Calculated properties

Within SOGGA11, LiCsGeF₆ [P312, no. 149] is found to have a ⟨ε∞⟩ of 1.887, an isotropically averaged refractive index n(λ → ∞) of 1.373 and a Δn (ne − no) of 0.008.